When Ca2ZrFeO6 (space group Fm-3m) (on the lattice of Ba2ZrFeO6) is calculated with r²SCAN+rVV10, the net spin moment is 0.40 μ_B/atom.
We ran GGA-PBEsol on cubic LiScPtSn (space group F-43m) (under biaxial strain of +1% in the (001) plane) and found that its calculated E_gap is 0.81 eV.